DFT results

Formula, Case, Functional, Remark, Result
GaN, "calcium on the gallium site, in the q = -1 charge state", r2SCAN + T-matrix, not checked against measurements; the defect's scattering is probably a little low; a charged defect's resonance can depend on the cell's size, "first (lowest) phonon-scattering resonance frequency, from phase shifts, whether sharp or broad 3.9 THz"
"H_i defect in amorphous In-Zn oxide, cation ratio In:Zn = 1:1", realization no. 1 of the 162-atom cell, r2SCAN + transition-state theory, "a learned potential made the glass; the activation energy is too high, to judge by measurements", "base-10 logarithm of the diffusivity prefactor D0 in cm²/s in the +1 charge state, 100–400 °C -1.9"
hexagonal La₂O₃, "lanthanum-site vacancy adjacent to hafnium on the lanthanum site, charge -3, spin 1/2, about C1 symmetry, nucleus: La with 7 O at 2.39 to 2.74 Å, 3.88 Å from the atom with the most spin", DD-PBE0 on HSE06 geometries, not fully relaxed; probably depends on the cell's size, local spin population from Voronoi analysis 0.102 electrons
the aqueous oxidation of the Si-Si bond of SiH(OSiH3)2-SiH3 (a cluster model of silicon's native oxide) by H2O2 with NH3, "3 further explicit waters, etchant at 1 mol/L, its parts already together, multistep oxidation", ωB97M-V/C-PCM//B3LYP-D4, "this method missed its lab check; no saddle was found, so a constrained structure stands in for it", G(TS1) − G(separated reactants) for Si–O formation at 25 °C 66.5 kJ/mol
amorphous In-Ga-Zn oxide (In:Ga:Zn = 2:1:3), "Ga atom (bonded to 4 O; 3.56 Å from the defect) at an O vacancy (charge +2; the missing O was bonded to 2 Ga and 1 Zn; nearest metals Ga at 1.4 Å, Zn at 2.2 Å, Ga at 2.5 Å, Zn at 2.7 Å and Zn at 2.8 Å)", HSE06 on r2SCAN geometries, such values missed their lab check; a learned potential made the glass; includes a lasting rearrangement of the glass, ⁷¹Ga quadrupolar coupling constant C_Q 21.2 MHz
single WSe₂ sheet, "one impact of a neutral 25 eV Ar atom, impacting along the normal, in-plane distances 1.12 Å from the uppermost Se and 1.16 Å from W 1.7 Å below the top, at 0 K, when the force on the projectile peaks", r2SCAN+rVV10 on r2SCAN geometries, "not checked against measurements; one trajectory, not a mean", potential energy referenced to the undisturbed surface and a distant projectile 12.02 eV
amorphous In-Ga-Zn oxide (In:Ga:Zn = 3:1:1), "O atom (bonded to 1 In, 1 Ga and 1 Zn; 2.79 Å from the defect) at an O vacancy (charge 0; the missing O was bonded to 2 In and 2 Zn; nearest metals In at 1.6 Å, In at 1.8 Å, Zn at 2.3 Å, Zn at 2.5 Å and Zn at 3.2 Å)", r²SCAN, such values missed their lab check; a learned potential made the glass; includes a lasting rearrangement of the glass, C_Q(¹⁷O) 5.45 MHz; ηQ 0.71
"freestanding (100)-oriented HfO₂ thin film 6 cation layers thick, cut from the ferroelectric orthorhombic Pca2_1 phase", "polar axis c, 1×2 cell, bare, doped with 1 Nb for Hf and 1 N for O per 51 Å² cell, dopants in the middle layers", r2SCAN+rVV10, not checked against measurements; the doped film is only metastable, d_min(Nb–N) 1.92 angstrom; mean change of the bond vectors well away from the dopants 0.02 angstrom